{"compound": "RhIr2", "space_group": "C2/m", "method": "time-dependent r2SCAN", "energy of the dominant peak in the electron energy-loss spectrum from time-dependent DFT [eV]": 34.2}
{"compound": "OsTc3N2", "space_group": "P6_3/mmc", "method": "time-dependent r2SCAN", "energy of the dominant peak in the electron energy-loss spectrum from time-dependent DFT [eV]": 30.8}
{"compound": "RuOs3Si4", "space_group": "R3", "method": "time-dependent r2SCAN", "energy of the dominant peak in the electron energy-loss spectrum from time-dependent DFT [eV]": 24.6}
{"compound": "ReRuAl", "space_group": "P4mm", "method": "time-dependent r2SCAN", "energy of the dominant peak in the electron energy-loss spectrum from time-dependent DFT [eV]": 25.8}